DFT results

At the r²SCAN level, VCa2N3 [Cmc21] shows an electron effective mass of 2.20 electron masses.

At the r²SCAN+rVV10 level, HgCu2SiTe2Se2 [Fmm2] shows an electron effective mass of 0.14 electron masses.

At the r²SCAN level, InAsO4 (indium orthoarsenate) [I41/amd] shows an electron effective mass of 0.26 electron masses.

According to r²SCAN, KH3Cl4 [R-3c] has an electron effective mass of 0.47 electron masses.